{"compound": "CdMgS (37.5% Cd)/MgSTe (12.5% Te) heterojunction, coherently strained to (110)-oriented GaAs", "method": "HSE06 with spin–orbit coupling", "CBO (MgS₀.₈₇₅Te₀.₁₂₅ − Cd₀.₃₇₅Mg₀.₆₂₅S) [eV]": 0.595, "VBO (Cd₀.₃₇₅Mg₀.₆₂₅S − MgS₀.₈₇₅Te₀.₁₂₅) [eV]": -0.531, "computed E_g(Cd₀.₃₇₅Mg₀.₆₂₅S) [eV]": 3.375, "computed E_g(MgS₀.₈₇₅Te₀.₁₂₅) [eV]": 3.440}
{"compound": "Sr₀.₅Pb₀.₅GeO₃/LaGaO₃ heterojunction, coherently strained to (001)-oriented LaGaO₃", "method": "a dielectric-dependent hybrid with spin–orbit coupling", "remark": "this method failed a lab check: barrier for electrons", "CBO (LaGaO₃ − Sr₀.₅Pb₀.₅GeO₃) [eV]": 3.891}
{"compound": "β-Al0.5Ga1.5O3/β-AlIn0.5Ga0.5O3 on β-AlIn0.5Ga0.5O3(010)", "method": "a dielectric-dependent hybrid with spin–orbit coupling", "CBO (β-AlIn₀.₅Ga₀.₅O₃ − β-Al₀.₅Ga₁.₅O₃) [eV]": -0.366, "computed E_g(β-Al₀.₅Ga₁.₅O₃) [eV]": 5.328, "computed E_g(β-AlIn₀.₅Ga₀.₅O₃) [eV]": 5.136}
{"compound": "In0.625Al0.375P/Hg0.0625Zn0.9375Se0.875Te0.125 on Ge(110)", "method": "HSE06 with spin–orbit coupling", "remark": "this method failed a lab check: barrier for electrons", "CBO (Hg₀.₀₆₂₅Zn₀.₉₃₇₅Se₀.₈₇₅Te₀.₁₂₅ − In₀.₆₂₅Al₀.₃₇₅P) [eV]": -0.248}
{"compound": "Cd₀.₇₅Mg₀.₂₅S₀.₃₇₅Se₀.₆₂₅/Cd₀.₆₈₇₅Mg₀.₃₁₂₅S₀.₂₅Se₀.₇₅ heterojunction, coherently strained to (001)-oriented InP", "method": "HSE06 with spin–orbit coupling", "CBO (Cd₀.₆₈₇₅Mg₀.₃₁₂₅S₀.₂₅Se₀.₇₅ − Cd₀.₇₅Mg₀.₂₅S₀.₃₇₅Se₀.₆₂₅) [eV]": 0.052, "VBO (Cd₀.₇₅Mg₀.₂₅S₀.₃₇₅Se₀.₆₂₅ − Cd₀.₆₈₇₅Mg₀.₃₁₂₅S₀.₂₅Se₀.₇₅) [eV]": -0.017, "computed E_g(Cd₀.₇₅Mg₀.₂₅S₀.₃₇₅Se₀.₆₂₅) [eV]": 2.023, "computed E_g(Cd₀.₆₈₇₅Mg₀.₃₁₂₅S₀.₂₅Se₀.₇₅) [eV]": 2.059}
{"compound": "Al₀.₂₅Ga₀.₇₅As₀.₅Sb₀.₅/In₀.₀₆₂₅Al₀.₉₃₇₅As₀.₅₆₂₅Sb₀.₄₃₇₅ heterojunction, coherently strained to (001)-oriented InP", "method": "HSE06 with spin–orbit coupling", "CBO (In₀.₀₆₂₅Al₀.₉₃₇₅As₀.₅₆₂₅Sb₀.₄₃₇₅ − Al₀.₂₅Ga₀.₇₅As₀.₅Sb₀.₅) [eV]": 0.173, "VBO (Al₀.₂₅Ga₀.₇₅As₀.₅Sb₀.₅ − In₀.₀₆₂₅Al₀.₉₃₇₅As₀.₅₆₂₅Sb₀.₄₃₇₅) [eV]": 0.300, "computed E_g(Al₀.₂₅Ga₀.₇₅As₀.₅Sb₀.₅) [eV]": 1.060, "computed E_g(In₀.₀₆₂₅Al₀.₉₃₇₅As₀.₅₆₂₅Sb₀.₄₃₇₅) [eV]": 1.533}
{"compound": "AlGaN (62.5% Al)/GaN heterojunction, coherently strained to (10−10)-oriented GaN", "method": "HSE06 with spin–orbit coupling", "CBO (GaN − Al₀.₆₂₅Ga₀.₃₇₅N) [eV]": -0.621, "computed E_g(Al₀.₆₂₅Ga₀.₃₇₅N) [eV]": 4.294, "computed E_g(GaN) [eV]": 3.222}
{"compound": "KTaO₃/Ba₀.₅Sr₀.₅Zr₀.₅Sn₀.₅O₃ heterojunction, coherently strained to (001)-oriented PrScO₃", "method": "a dielectric-dependent hybrid with spin–orbit coupling", "remark": "this method failed a lab check: barrier for electrons", "CBO (Ba₀.₅Sr₀.₅Zr₀.₅Sn₀.₅O₃ − KTaO₃) [eV]": 2.587}
{"compound": "β-Al₀.₇₅In₀.₅Ga₀.₇₅O₃/β-Al₀.₇₅In₀.₂₅GaO₃ heterojunction, coherently strained to (001)-oriented β-Ga₂O₃", "method": "a dielectric-dependent hybrid with spin–orbit coupling", "CBO (β-Al₀.₇₅In₀.₂₅GaO₃ − β-Al₀.₇₅In₀.₅Ga₀.₇₅O₃) [eV]": 0.353, "computed E_g(β-Al₀.₇₅In₀.₅Ga₀.₇₅O₃) [eV]": 4.990, "computed E_g(β-Al₀.₇₅In₀.₂₅GaO₃) [eV]": 5.496}
{"compound": "GaP/AlGaP (37.5% Al) heterojunction, coherently strained to (001)-oriented GaP", "method": "HSE06 with spin–orbit coupling", "CBO (Al₀.₃₇₅Ga₀.₆₂₅P − GaP) [eV]": -0.220, "VBO (GaP − Al₀.₃₇₅Ga₀.₆₂₅P) [eV]": 0.217, "computed E_g(GaP) [eV]": 2.218, "computed E_g(Al₀.₃₇₅Ga₀.₆₂₅P) [eV]": 2.215}
{"compound": "Cd0.4375Mg0.5625S0.125Se0.875/Hg0.375Zn0.625Se on InP(001)", "method": "HSE06 with spin–orbit coupling", "CBO (Hg₀.₃₇₅Zn₀.₆₂₅Se − Cd₀.₄₃₇₅Mg₀.₅₆₂₅S₀.₁₂₅Se₀.₈₇₅) [eV]": -0.728, "VBO (Cd₀.₄₃₇₅Mg₀.₅₆₂₅S₀.₁₂₅Se₀.₈₇₅ − Hg₀.₃₇₅Zn₀.₆₂₅Se) [eV]": -0.692, "computed E_g(Cd₀.₄₃₇₅Mg₀.₅₆₂₅S₀.₁₂₅Se₀.₈₇₅) [eV]": 2.514, "computed E_g(Hg₀.₃₇₅Zn₀.₆₂₅Se) [eV]": 1.094}
{"compound": "KTaO₃/KTa₀.₇₅Nb₀.₂₅O₃ heterojunction, coherently strained to (001)-oriented SrHfO₃", "method": "a dielectric-dependent hybrid with spin–orbit coupling", "remark": "this method failed a lab check: barrier for electrons", "CBO (KTa₀.₇₅Nb₀.₂₅O₃ − KTaO₃) [eV]": -0.263}
{"compound": "In₀.₅Al₀.₅As₀.₈₇₅P₀.₁₂₅/In₀.₆₈₇₅Ga₀.₃₁₂₅As₀.₈₁₂₅P₀.₁₈₇₅ heterojunction, coherently strained to (001)-oriented InP", "method": "HSE06 with spin–orbit coupling", "CBO (In₀.₆₈₇₅Ga₀.₃₁₂₅As₀.₈₁₂₅P₀.₁₈₇₅ − In₀.₅Al₀.₅As₀.₈₇₅P₀.₁₂₅) [eV]": -0.584, "VBO (In₀.₅Al₀.₅As₀.₈₇₅P₀.₁₂₅ − In₀.₆₈₇₅Ga₀.₃₁₂₅As₀.₈₁₂₅P₀.₁₈₇₅) [eV]": -0.261, "computed E_g(In₀.₅Al₀.₅As₀.₈₇₅P₀.₁₂₅) [eV]": 1.506, "computed E_g(In₀.₆₈₇₅Ga₀.₃₁₂₅As₀.₈₁₂₅P₀.₁₈₇₅) [eV]": 0.660}
{"compound": "InGaAs (93.75% In)/AlGaSb (93.75% Al) heterojunction, coherently strained to (001)-oriented GaSb", "method": "HSE06 with spin–orbit coupling", "CBO (Al₀.₉₃₇₅Ga₀.₀₆₂₅Sb − In₀.₉₃₇₅Ga₀.₀₆₂₅As) [eV]": 1.397, "VBO (In₀.₉₃₇₅Ga₀.₀₆₂₅As − Al₀.₉₃₇₅Ga₀.₀₆₂₅Sb) [eV]": -0.214, "computed E_g(In₀.₉₃₇₅Ga₀.₀₆₂₅As) [eV]": 0.241, "computed E_g(Al₀.₉₃₇₅Ga₀.₀₆₂₅Sb) [eV]": 1.423}
{"compound": "In0.625Al0.375As0.5Sb0.5/Al0.1875Ga0.8125Sb on Al0.1875Ga0.8125Sb(001)", "method": "HSE06 with spin–orbit coupling", "CBO (Al₀.₁₈₇₅Ga₀.₈₁₂₅Sb − In₀.₆₂₅Al₀.₃₇₅As₀.₅Sb₀.₅) [eV]": 0.323, "VBO (In₀.₆₂₅Al₀.₃₇₅As₀.₅Sb₀.₅ − Al₀.₁₈₇₅Ga₀.₈₁₂₅Sb) [eV]": -0.313, "computed E_g(In₀.₆₂₅Al₀.₃₇₅As₀.₅Sb₀.₅) [eV]": 0.782, "computed E_g(Al₀.₁₈₇₅Ga₀.₈₁₂₅Sb) [eV]": 0.791}
{"compound": "Sr₀.₅Pb₀.₅ZrO₃/BaZr₀.₅Sn₀.₅O₃ heterojunction, coherently strained to (001)-oriented Sr₀.₅Pb₀.₅ZrO₃", "method": "a dielectric-dependent hybrid with spin–orbit coupling", "remark": "this method failed a lab check: barrier for electrons", "CBO (BaZr₀.₅Sn₀.₅O₃ − Sr₀.₅Pb₀.₅ZrO₃) [eV]": 1.045}
{"compound": "CdTe/Cd₀.₆₈₇₅Mg₀.₃₁₂₅Se₀.₁₂₅Te₀.₈₇₅ heterojunction, coherently strained to (001)-oriented CdTe", "method": "HSE06 with spin–orbit coupling", "CBO (Cd₀.₆₈₇₅Mg₀.₃₁₂₅Se₀.₁₂₅Te₀.₈₇₅ − CdTe) [eV]": 0.113, "VBO (CdTe − Cd₀.₆₈₇₅Mg₀.₃₁₂₅Se₀.₁₂₅Te₀.₈₇₅) [eV]": 0.199, "computed E_g(CdTe) [eV]": 1.266, "computed E_g(Cd₀.₆₈₇₅Mg₀.₃₁₂₅Se₀.₁₂₅Te₀.₈₇₅) [eV]": 1.578}
{"compound": "AlSb/InGaSb (37.5% In) heterojunction, coherently strained to (001)-oriented InAs", "method": "HSE06 with spin–orbit coupling", "CBO (In₀.₃₇₅Ga₀.₆₂₅Sb − AlSb) [eV]": -0.510, "VBO (AlSb − In₀.₃₇₅Ga₀.₆₂₅Sb) [eV]": -0.565, "computed E_g(AlSb) [eV]": 1.419, "computed E_g(In₀.₃₇₅Ga₀.₆₂₅Sb) [eV]": 0.345}
{"compound": "AlGaSb (6.25% Al)/AlSb heterojunction, coherently strained to (001)-oriented GaSb", "method": "HSE06 with spin–orbit coupling", "CBO (AlSb − Al₀.₀₆₂₅Ga₀.₉₃₇₅Sb) [eV]": 0.398, "VBO (Al₀.₀₆₂₅Ga₀.₉₃₇₅Sb − AlSb) [eV]": 0.418, "computed E_g(Al₀.₀₆₂₅Ga₀.₉₃₇₅Sb) [eV]": 0.640, "computed E_g(AlSb) [eV]": 1.456}
{"compound": "Si/Si0.65625Ge0.34375 on Si0.65625Ge0.34375(110)", "method": "HSE06 with spin–orbit coupling", "CBO (Si₀.₆₅₆₂₅Ge₀.₃₄₃₇₅ − Si) [eV]": 0.198, "VBO (Si − Si₀.₆₅₆₂₅Ge₀.₃₄₃₇₅) [eV]": -0.201, "computed E_g(Si) [eV]": 1.023, "computed E_g(Si₀.₆₅₆₂₅Ge₀.₃₄₃₇₅) [eV]": 1.020}
{"compound": "Si0.34375Ge0.65625/Si0.59375Ge0.40625 on Si0.5Ge0.5(110)", "method": "HSE06 with spin–orbit coupling", "CBO (Si₀.₅₉₃₇₅Ge₀.₄₀₆₂₅ − Si₀.₃₄₃₇₅Ge₀.₆₅₆₂₅) [eV]": -0.110, "VBO (Si₀.₃₄₃₇₅Ge₀.₆₅₆₂₅ − Si₀.₅₉₃₇₅Ge₀.₄₀₆₂₅) [eV]": 0.232, "computed E_g(Si₀.₃₄₃₇₅Ge₀.₆₅₆₂₅) [eV]": 0.880, "computed E_g(Si₀.₅₉₃₇₅Ge₀.₄₀₆₂₅) [eV]": 1.002}
{"compound": "PbZr₀.₅Hf₀.₅O₃/LaLuO₃ heterojunction, coherently strained to (001)-oriented PbZr₀.₅Hf₀.₅O₃", "method": "a dielectric-dependent hybrid with spin–orbit coupling", "remark": "this method failed a lab check: barrier for electrons", "CBO (LaLuO₃ − PbZr₀.₅Hf₀.₅O₃) [eV]": 2.775}
{"compound": "AgTa₀.₅Nb₀.₅O₃/PbTiO₃ heterojunction, coherently strained to (001)-oriented PrScO₃", "method": "a dielectric-dependent hybrid with spin–orbit coupling", "remark": "this method failed a lab check: barrier for electrons", "CBO (PbTiO₃ − AgTa₀.₅Nb₀.₅O₃) [eV]": 0.109}
{"compound": "InAsP (18.75% P)/InAsP (62.5% P) heterojunction, coherently strained to (001)-oriented GaAs₀.₁₈₇₅Sb₀.₈₁₂₅", "method": "HSE06 with spin–orbit coupling", "CBO (InAs₀.₃₇₅P₀.₆₂₅ − InAs₀.₈₁₂₅P₀.₁₈₇₅) [eV]": 0.201, "VBO (InAs₀.₈₁₂₅P₀.₁₈₇₅ − InAs₀.₃₇₅P₀.₆₂₅) [eV]": 0.153, "computed E_g(InAs₀.₈₁₂₅P₀.₁₈₇₅) [eV]": 0.489, "computed E_g(InAs₀.₃₇₅P₀.₆₂₅) [eV]": 0.843}